Crystal & System & Functional & Remark & Result \\
\hline
single Re atom on freestanding 1H-MoSe2 monolayer with two adjacent Se column vacancies (four Se atoms missing) & - & HSE06+rVV10 on r2SCAN+rVV10 geometries & not checked against measurements; the saddle is unconfirmed; leaving the opening costs more & energy barrier for passing through the monolayer from the landing site 0.72 eV \\
one H atom on free-standing graphene with a divacancy rebuilt as three pentagons and three heptagons & - & rev-vdW-DF2 on r2SCAN+rVV10 geometries & r2SCAN+rVV10 missed the one such barrier measured; bonds of the sheet break open; partly strain, at r2SCAN+rVV10's lattice constant & energy barrier for passing through the sheet from the landing site 2.72 eV; E_TS for permeation (relative to the free atom) 0.08 eV; through-sheet TS energy relative to ½ H2 2.50 eV; penetration TS energy referenced to an adatom on the defect-free sheet 1.02 eV \\
one Nb atom on free-standing monolayer 1H-WSe2 with O in place of one Se of the upper face & - & RPBE on r2SCAN+rVV10 geometries & not checked against measurements; a trap on the path costs more to leave; from below, a trap on the path costs more to leave; the highest hop lies on one face, not in the crossing; assumes that the spin changes freely & through-sheet diffusion barrier from above, starting at the landing site 0.72 eV; E_b(bottom→top) through the sheet, referenced to the landing site 0.36 eV \\
Zn single atom on a free-standing 1H-WSe2 monolayer with a single O-for-Se substitution in the top Se layer & - & rev-vdW-DF2 on r2SCAN+rVV10 geometries & not checked against measurements & through-sheet diffusion barrier from above, starting at the landing site 4.56 eV; E_b(bottom→top) through the sheet, referenced to the landing site 4.43 eV \\
Na on free-standing pristine graphene under +2% biaxial strain (tensile) & - & r2SCAN+rVV10 & not checked against measurements & energy barrier for passing through the monolayer from the landing site 13.20 eV \\
isolated Pb atom on defective free-standing ML 1H-MoTe2 (one V_Te, upper Te sublayer) & - & RPBE on r2SCAN+rVV10 geometries & not checked against measurements; assumes that the spin changes freely & through-sheet diffusion barrier from above, starting at the landing site 3.74 eV; E_b(bottom→top) through the sheet, referenced to the landing site 1.76 eV \\
single Ga atom on freestanding 1H-WSe2 monolayer with two adjacent Se column vacancies (four Se atoms missing) & - & rev-vdW-DF2 on r2SCAN+rVV10 geometries & not checked against measurements; leaving the opening costs more & energy barrier for passing through the monolayer from the landing site 0.98 eV; through-plane migration barrier across the sheet from the deepest site 0.80 eV \\
one H atom on free-standing monolayer h-BN with a 21.8° tilt boundary of pentagons and heptagons, with B-B bonds & the relaxed defect's two sides differ, and one is called the upper & rev-vdW-DF2 on r2SCAN+rVV10 geometries & r2SCAN+rVV10 missed the one such barrier measured; the atom probably desorbs more easily than it passes; partly strain, at r2SCAN+rVV10's lattice constant & barrier for passage through the layer for an atom arriving from above, measured from where it lands 1.60 eV; translocation barrier from the lower-side landing site 1.17 eV \\